Calculated properties

ZrFeSb in P63mc, (10-10) surface, 11.2 Å film / DFT (LDA) (remark: doubtful: it includes the strain energy of another functional's geometry) / γ_surf 2.13 J m-2
Ti5Ru3 in P4/mmm, (110) surface, 6.5 Å film / SOGGA / DOS near EF (about ±0.2 eV) 0.878 states/eV per atom
Ge₅S₆ in C2/m / PET-OMat-S (machine-learned potential) / average volume per atom 20.6 Å^3/atom
KNa2LaCl6 in R3, Li substituting for Na (site 1 of 2), 1 in 6 / TASK / calculated maximum gap around the Fermi energy 5.767 eV / calculated ε(lowest unoccupied) − ε(highest occupied) 5.767 eV
SnAsTe₃ in R3m, atomically thin sheet, 3 layers thick / r2SCAN+rVV10 / cleavage energy Ecl 0.38 J m-2
Cr3Se8 in R-3, neutral Cr vacancy, 33-atom cell / DFT-r2SCAN / DOS near EF (about ±0.4 eV) 0.179 states/eV per atom / DOS spin polarization near EF 10.63 % / net spin magnetization integrated over the cell 23.94 Bohr magnetons / max. atomic spin moment ms 3.157 Bohr magnetons
Mg₅AgIn₄ (110) surface in P4/mmm, 9.2-Å-thick slab / DFT-PBEsol / γ_surf 0.72 J m-2
Ta₂NbWSi₈ in P2/m, neutral Vac_Ta center (site 1 of 2), 24-atom supercell, elemental reference states / DFT-HSE06 (remark: doubtful: it includes the strain energy of another functional's geometry) / E_f 4.86 eV
Cs₂LiFeCl₆, (110)-oriented film, thickness ≈ 14 Å, Br substituted for the outermost Cl / DFT (LDA) / total magnetic moment per atom 0.48 μB per atom
Cd₂OTe (110) surface in I4̄2d, 6.1-Å-thick slab / DFT-PBEsol / VBM depth below vacuum 5.25 eV
Mg₂Cd₂S₃Te in P3m1 / DFT-r2SCAN / unit cell dimension a 4.218 Å / c lattice constant 13.68 Å
ScCu₄Al in F4̄3m, Zn_Al center, site fraction 1/4 / r2SCAN+D3(BJ)-ATM / substitution energy 0.47 eV
D019 WCo₃ in P6₃/mmc / DFT-r2SCAN / DOS near EF (about ±0.4 eV) 0.599 states/eV per atom / DOS spin polarization near EF -1.54 % / max. atomic spin moment ms 0.753 Bohr magnetons
ordered Ge₃.₅Si₃.₅C in P1, In_Si center (site 2 of 7), site fraction 1/14 / DFT (LDA) (remark: doubtful: it includes the strain energy of another functional's geometry) / substitution energy 1.17 eV
ordered ZnS₀.₂Se₀.₈ in I4̄ / DFT-PBEsol / heat of formation -0.69 eV per atom
LaNiO₃ (010) surface in C2/c, 10.9-Å-thick slab / DFT-HSE06 (remark: doubtful) / vacuum work function 6.15 eV